Calculated properties

HfTi2N3 (#12), Immm ordering
functional: DFT-PBE
a: 5.343 Å
unit cell dimension b: 9.256 Å
cell parameter along the c axis: 3.088 Å
crystal density: 8.427 g/cm^3
mean nearest-neighbor separation: 2.148 Å

NaMgAs (#129)
functional: DFT-PBEsol
remark: doubtful
static relative permittivity: 16.9

CdScAlO4 (R3m)
functional: MACE-MPA-0+D3(BJ) (machine-learned potential)
average volume per atom: 12.4 A^3/atom

scandium diboride (#191), with the lattice vectors of YB2
functional: DFT-PBEsol
electronic DOS in a window of about ±0.2 eV centered on the Fermi energy: 0.369 states/eV per atom
mean Fermi velocity ⟨v_F⟩: 5.547 10⁵ m/s

CuAgBr2 (#160)
functional: SevenNet-l3i5 (machine-learned potential)
c44: 3.74 GPa
ν_VRH: 0.416
longitudinal wave velocity of the polycrystalline aggregate: 2.762 km/s
aggregate shear-wave velocity V_S: 1.049 km/s
Debye temperature from elastic wave velocities: 117.9 K

TaMo5N6 (#12)
functional: DFT-PBE
electronic DOS in a window of about ±0.4 eV centered on the Fermi energy: 0.413 states/eV per atom

BiAlSb2 (#115)
functional: MACE-MPA-0+D3(BJ) (machine-learned potential)
average volume per atom: 34.6 A^3/atom

CdZn5STe5 (#156)
functional: HSE06@PBE
calculated minimum direct energy gap: 1.038 eV